Calculated properties

Task: estimate the at 0 K, r2SCAN result for Ba1 Li2 O4 Pb1 (space group I-42m).
Answer: max. clamped EO coefficient rij 2.83 pm/V, maximum clamped n³r/ε (ε along the applied field) 1.93 pm/V and clamped n³r along the optimal direction 22.9 pm/V

Q: What does at 0 K, r2SCAN give for Bi1 O3 Tm1 (space group R3c)?
A: The max. clamped EO coefficient rij is 19.76 pm/V, the maximum clamped n³r/ε (ε along the applied field) is 8.45 pm/V and the clamped n³r along the optimal direction is 216.0 pm/V.

Task: estimate the at 0 K, r2SCAN+rVV10 result for Mg(SH)Cl (space group P63mc).
Answer: max. clamped EO coefficient rij 2.24 pm/V, largest product of refractive index cubed and clamped Pockels coefficient 11.5 pm/V and maximum clamped electro-optic figure of merit n³r/ε (ε along the field) 2.82 pm/V

Q: What does at 0 K, r2SCAN+rVV10 give for Zn4TeSe3 (space group P-43m)?
A: The max. clamped EO coefficient rij is 2.86 pm/V, the clamped n³r along the optimal direction is 50.8 pm/V and the maximum clamped n³r/ε (ε along the applied field) is 5.22 pm/V.